Computed values

* ordered GeS0.2Se0.6Te0.2 (R3m), biaxially strained by -1% in the (0001) plane: DFT (PBEsol) (remark: doubtful: it relaxed to a cell whose proportions differ from the given one's by over 8%) total energy per atom referenced to zero strain 1.561 meV per atom, mean biaxial stress (tension positive) -1.151 GPa
* ZnGa2SiAs4 (I-42m), biaxially strained by -2% in the (100) plane: r2SCAN meta-GGA total energy per atom referenced to zero strain 7.326 meV per atom, mean biaxial stress (tension positive) -2.723 GPa
* W2SnS3Se3 (Cm), biaxially strained by -1.6% in the (001) plane: r²SCAN+D3(BJ) total energy per atom referenced to zero strain 7.052 meV per atom, mean biaxial stress (tension positive) -3.466 GPa
* CsTlCu2Br3Cl (P1), +1.2% biaxial strain in the (001) plane: DFT (PBEsol) total energy per atom referenced to zero strain 0.415 meV per atom, mean biaxial stress (tension positive) 0.163 GPa
* ordered Sn0.25Ge0.75S0.5Se0.5 (R3m), biaxially strained by -1.5% in the (0001) plane: SG4 total energy per atom referenced to zero strain 3.218 meV per atom, mean biaxial stress (tension positive) -1.558 GPa
* Al2NP (Pmc21), -2% biaxial strain in the (010) plane: PET-OMat-S (machine-learned potential) total energy per atom referenced to zero strain 8.071 meV per atom, mean biaxial stress (tension positive) -4.330 GPa
* RbCaH2F (P4/mmm), +1.6% uniaxial strain along [100]: r²SCAN+D4 total energy per atom referenced to zero strain 0.776 meV per atom, axial stress under uniaxial loading (tensile positive) 0.853 GPa
* BeLiVO4 (I-4), biaxially strained by +2.25% in the (100) plane: r2SCAN meta-GGA total energy per atom referenced to zero strain 4.385 meV per atom, mean biaxial stress (tension positive) 2.793 GPa
* ZrS2 (P6_3mc), uniaxial [0001] strain of +3.6%, laterally clamped: r²SCAN+D3(BJ) total energy per atom referenced to zero strain 2.474 meV per atom, axial stress under uniaxial loading (tensile positive) 0.959 GPa
* InSn (P4/mmm), -2% [100] uniaxial strain: r²SCAN+SOC (remark: doubtful: the k-mesh, or the interpolation on it, may be too coarse) total energy per atom referenced to zero strain 2.538 meV per atom, axial stress under uniaxial loading (tensile positive) -1.573 GPa
* Mg4Cd2TeSe5 (P1), uniaxial [001] strain of +2%, laterally clamped: MACE-MPA-0 (machine-learned potential) total energy per atom referenced to zero strain 2.432 meV per atom, axial stress under uniaxial loading (tensile positive) 1.317 GPa
* ZnAl2SeTe3 (P1), -2.25% [001] uniaxial strain: DFT (PBEsol) total energy per atom referenced to zero strain 2.503 meV per atom, axial stress under uniaxial loading (tensile positive) -1.259 GPa
* fluorite-type NiSi2, -2.25% biaxial strain in (110), no Poisson relaxation: GFN1-xTB (tight binding) total energy per atom referenced to zero strain 10.36 meV per atom, mean biaxial stress (tension positive) -5.258 GPa
* BaZrO3 (I4/mcm), biaxially strained by +3% in the (001) plane: r2SCAN meta-GGA (remark: doubtful) total energy per atom referenced to zero strain 26.81 meV per atom, mean biaxial stress (tension positive) 9.119 GPa
* Ca2Mg2Au4AlGa (C222), -4.5% biaxial strain in the (010) plane: DFT (PBEsol) total energy per atom referenced to zero strain 24.86 meV per atom, mean biaxial stress (tension positive) -4.439 GPa
* NiSnO3 (R-3), -0.75% [11-20] uniaxial strain: rigid-ion Morse (force field) total energy per atom referenced to zero strain 0.442 meV per atom, axial stress under uniaxial loading (tensile positive) -1.683 GPa
* NbMnRuIr (F-43m), +1% biaxial strain in the (111) plane, other dimensions held: PET-OMat-S (machine-learned potential) total energy per atom referenced to zero strain 5.239 meV per atom, mean biaxial stress (tension positive) 5.360 GPa
* CsAgHfF6 (P312), shear strain of +4.5% between the [1-100] and [11-20] directions: DFT (PBEsol) total energy per atom referenced to zero strain 0.596 meV per atom, shear stress 0.199 GPa
* LiO (C2/m), -2.4% uniaxial strain along [010]: PET-OMat-S+D3(BJ) (machine-learned potential) total energy per atom referenced to zero strain 1.688 meV per atom, axial stress under uniaxial loading (tensile positive) -2.306 GPa
* AuAlS2 (P2/c), uniaxial [001] strain of +2.25%, laterally clamped: DFT (PBEsol) total energy per atom referenced to zero strain 3.681 meV per atom, axial stress under uniaxial loading (tensile positive) 2.776 GPa
* Mg2Si (Fm-3m), +2% biaxial strain in (111), no Poisson relaxation: LAK total energy per atom referenced to zero strain 7.959 meV per atom, mean biaxial stress (tension positive) 2.910 GPa
* ordered In0.8Ga0.2P0.6Sb0.4 (R3m), biaxially strained by +1.6% in the (11-20) plane: SOGGA total energy per atom referenced to zero strain 4.236 meV per atom, mean biaxial stress (tension positive) 1.529 GPa
* Ba2Ta2O7 (Imma), shear strain of +3.6% between the [001] and [010] directions: r²SCAN+D3(BJ)-ATM total energy per atom referenced to zero strain 6.068 meV per atom, shear stress 3.661 GPa
* wurtzite ZnTe (P6_3mc), +2.4% biaxial strain in (10-10), no Poisson relaxation: DFT (PBEsol) total energy per atom referenced to zero strain 11.25 meV per atom, mean biaxial stress (tension positive) 2.548 GPa